Calculated properties

antipolar orthorhombic (Pbca) ZrO2 doped with 6.25 cat.% Ga, charge-compensated by oxygen vacancies on 1.56% of the O sites, clamped to the polar phase's (111) plane at 0% biaxial strain, in its own lowest orientation, one quasi-random Zr30Ga2O63 cell; r2SCAN meta-GGA (remark: not checked against measurements); shortest edge of the pseudocubic cell: 5.034 Å; middle edge of the pseudocubic cell: 5.098 Å; longest edge of the pseudocubic cell: 5.256 Å
polar Pca2₁ phase of ZrO2 with 3.12 cat.% Zn and compensating vacancies on 1.56% of O sites, clamped to the polar phase's (111) plane at +2% biaxial strain, in its own lowest orientation, one quasi-random Zr31ZnO63 cell; DFT (PBEsol) (remark: not checked against measurements); shortest edge of the pseudocubic cell: 5.090 Å; middle edge of the pseudocubic cell: 5.109 Å; longest edge of the pseudocubic cell: 5.304 Å
tetragonal (P42/nmc) HfO2 co-doped with 3.12 at.% Si and 3.12 at.% Ce (cation basis), stress-free, one quasi-random Hf30SiCeO64 cell; DFT (PBEsol) (remark: not checked against measurements; the tetragonal cell is distorted, and is tetragonal only on average); shortest edge of the pseudocubic cell: 5.053 Å; middle edge of the pseudocubic cell: 5.076 Å; longest edge of the pseudocubic cell: 5.194 Å
Ca,Nb co-doped antipolar orthorhombic Pbca ZrO2 with 3.12% Ca and 6.25% Nb on the cation sites, stress-free, one quasi-random Zr29Nb2CaO64 cell; r2SCAN+rVV10 (remark: not checked against measurements); shortest edge of the pseudocubic cell: 5.028 Å; middle edge of the pseudocubic cell: 5.084 Å; longest edge of the pseudocubic cell: 5.257 Å
antipolar orthorhombic (Pbca) Hf0.5Zr0.5O2 doped with 3.12 cat.% Ba, charge-compensated by oxygen vacancies on 1.56% of the O sites, clamped to the polar phase's (111) plane at +1% biaxial strain, in its own lowest orientation, one quasi-random Zr16Hf15BaO63 cell; r2SCAN+rVV10 (remark: not checked against measurements); shortest edge of the pseudocubic cell: 5.055 Å; middle edge of the pseudocubic cell: 5.118 Å; longest edge of the pseudocubic cell: 5.289 Å
Sr,Nb co-doped antipolar orthorhombic Pbca ZrO2 with 6.25% Sr and 12.5% Nb on the cation sites, stress-free, one quasi-random Zr26Nb4Sr2O64 cell; r2SCAN+rVV10 (remark: not checked against measurements); shortest edge of the pseudocubic cell: 5.043 Å; middle edge of the pseudocubic cell: 5.099 Å; longest edge of the pseudocubic cell: 5.273 Å
monoclinic (P21/c) Hf0.5Zr0.5O2 with Ga on 3.12% of the cation sites and P on 3.12% of the cation sites, stress-free, one quasi-random Hf15Zr15GaPO64 cell; DFT-LDA (remark: not checked against measurements); shortest edge of the pseudocubic cell: 5.094 Å; middle edge of the pseudocubic cell: 5.100 Å; longest edge of the pseudocubic cell: 5.277 Å
monoclinic (P21/c) ZrO2 with Ho on 18.8% of the cation sites and compensating vacancies on 4.69% of the O sites, stress-free, one quasi-random Zr26Ho6O61 cell; r2SCAN meta-GGA (remark: not checked against measurements); shortest edge of the pseudocubic cell: 5.220 Å; middle edge of the pseudocubic cell: 5.245 Å; longest edge of the pseudocubic cell: 5.364 Å
polar Pca2₁ phase of Hf0.5Zr0.5O2 with 12.5 cat.% Sc and compensating vacancies on 3.12% of O sites, clamped to the polar phase's (001) plane at 0% biaxial strain, in its own lowest orientation, one quasi-random Hf14Zr14Sc4O62 cell; DFT-LDA (remark: not checked against measurements); shortest edge of the pseudocubic cell: 5.006 Å; middle edge of the pseudocubic cell: 5.033 Å; longest edge of the pseudocubic cell: 5.142 Å
Sn-substituted Pbca Hf0.5Zr0.5O2 (antipolar orthorhombic), Sn/(all cations) = 6.25%, clamped to the polar phase's (111) plane at +2% biaxial strain, in its own lowest orientation, one quasi-random Hf15Zr15Sn2O64 cell; r2SCAN meta-GGA (remark: not checked against measurements); shortest edge of the pseudocubic cell: 5.078 Å; middle edge of the pseudocubic cell: 5.119 Å; longest edge of the pseudocubic cell: 5.298 Å
antipolar orthorhombic (Pbca) HfO2 with Al on 12.5% of the cation sites and compensating vacancies on 3.12% of the O sites, clamped to the polar phase's (111) plane at 0% biaxial strain, in its own lowest orientation, one quasi-random Hf28Al4O62 cell; DFT-LDA (remark: not checked against measurements); shortest edge of the pseudocubic cell: 4.921 Å; middle edge of the pseudocubic cell: 4.974 Å; longest edge of the pseudocubic cell: 5.155 Å
antipolar orthorhombic (Pbca) HfO2 doped with 6.25 cat.% Sc, charge-compensated by oxygen vacancies on 1.56% of the O sites, clamped to the polar phase's (001) plane at +3% biaxial strain, in its own lowest orientation, one quasi-random Hf30Sc2O63 cell; r2SCAN+rVV10 (remark: not checked against measurements); shortest edge of the pseudocubic cell: 4.880 Å; middle edge of the pseudocubic cell: 5.169 Å; longest edge of the pseudocubic cell: 5.381 Å
antipolar orthorhombic (Pbca) HfO2 with Sc on 12.5% of the cation sites and W on 6.25% of the cation sites, stress-free, one quasi-random Hf26Sc4W2O64 cell; DFT-LDA (remark: not checked against measurements); shortest edge of the pseudocubic cell: 4.933 Å; middle edge of the pseudocubic cell: 4.989 Å; longest edge of the pseudocubic cell: 5.161 Å
P21/c monoclinic phase of HfO2 with Li dopants at 6.25% of cation sites and charge-neutralizing O vacancies at 4.69% of sites, stress-free, one quasi-random Hf30Li2O61 cell; DFT-LDA (remark: not checked against measurements); shortest edge of the pseudocubic cell: 5.062 Å; middle edge of the pseudocubic cell: 5.104 Å; longest edge of the pseudocubic cell: 5.231 Å
P42/nmc tetragonal Hf0.5Zr0.5O2:(Al,H), Al on 3.12% of cation sites, H on 1.56% of anion sites, stress-free, one quasi-random Zr16Hf15AlO63H cell; r2SCAN meta-GGA (remark: not checked against measurements); shortest edge of the pseudocubic cell: 5.068 Å; middle edge of the pseudocubic cell: 5.068 Å; longest edge of the pseudocubic cell: 5.219 Å
Ga,P co-doped antipolar orthorhombic Pbca Hf0.5Zr0.5O2 with 9.38% Ga and 9.38% P on the cation sites, stress-free, one quasi-random Hf13Zr13Ga3P3O64 cell; DFT-LDA (remark: not checked against measurements); shortest edge of the pseudocubic cell: 4.928 Å; middle edge of the pseudocubic cell: 5.059 Å; longest edge of the pseudocubic cell: 5.156 Å